Calculated properties

Crystal & System & Theory & Remark & Result \\
\hline
R3m-structured InGaZnO$_{4}$ with 7.7×10²⁰ Se atoms per cubic centimeter in place of 1.56% of its O atoms & crystal with Ga and Zn in separate layers, periodic array of neutral dopants, site beside 1 Ga and 3 Zn, at the undoped r2SCAN lattice, site symmetry 3m, no spin-orbit coupling & TASK on r2SCAN geometries & not checked against measurements; another form is close in energy, and other methods may prefer it & M$_{rms}$·V$_{cell}$ for dopant scattering of electrons (q = 0.60 Å⁻¹, states 1.09 eV from E$_{c}$) 13 eV Å³ \\
interstitial H atom near the interface of Si$_{3}$N$_{4}$ with GaN(1-100) & 4.6 Å into the amorphous Si3N4 from interface 2, bonded to 1 N at charge +1, bonded to 1 Si at charge -1 & r²SCAN & one site in one model; one charge is only metastable; the same calculation in HSE06 missed its lab check & Fermi level position above the GaN VBM where the stable charge state changes between +1 and 0 5.31 eV; Fermi level position above the GaN VBM where the stable charge state changes between +1 and -1 3.20 eV \\